| Formula | Case | Theory | Smallest Al-Ru spacing around the Al solute [Å] | Atoms-in-molecules (AIM) charge of the Al solute atom [e] | Al solute Voronoi volume [Å^3] |
|---|---|---|---|---|---|
| Al at the [12̄10](101̄1) STGB in hcp Ru (tilt axis [12̄10], boundary plane (101̄1)) | most favorable segregation site, 1 solute per 0.66 nm² | DFT (r2SCAN) | 2.55 | 2.08 | 13.2 |